First-principles data

- LuBi (lutetium bismuthide) (P-6m2, no. 187): Boltzmann transport with scattering in proportion to the density of states (r2SCAN's bands fitted to HSE06's, with spin-orbit coupling) Seebeck coefficient α (no doping, 600 K, 1/τ ∝ DOS) 74 μV K⁻¹, Seebeck coefficient at 600 K and an electron concentration of 10²⁰ cm⁻³ with a scattering rate proportional to the density of states 78 μV K⁻¹, p-type Seebeck coefficient S (10²⁰ cm⁻³, 600 K, DOS-proportional scattering) 68 μV K⁻¹